DFT results

We ran r2SCAN molecular dynamics on one impact of a neutral 25 eV Xe atom on monoclinic-phase HfO$_{2}$($\bar{1}$11) without adsorbates (incident along the normal, on a line that passes 0.80 Å from O 1.2 Å below the top and 1.59 Å from Hf 1.2 Å below the top, slab at 0 K) (remark: one trajectory, not a mean) and found that its largest depth attained by Xe along the inward normal from the uppermost host atom (negative above it) is 0.56 Å, its distance of closest approach between the projectile and any Hf atom is 2.10 Å, its distance of closest approach between the projectile and any O atom is 2.16 Å, its max. recoil KE of any O slab atom is 3.08 eV and its max. recoil KE of any Hf slab atom is 5.56 eV.
When one impact of a neutral 25 eV Xe atom on surface obtained by adding 13.5 F atoms per nm² to pristine Si(100) with tilted dimers in p(2×2) order (incident along the normal, aimed at a point 0.1 Å from the highest Si atom, on a line that passes 1.30 Å from F 0.8 Å above the top and 1.50 Å from F 0.6 Å above the top, slab at 0 K) is calculated with r2SCAN molecular dynamics (remark: the slab is thin for this impact; one trajectory, not a mean), the largest depth attained by Xe along the inward normal from the uppermost host atom (negative above it) is -0.62 Å.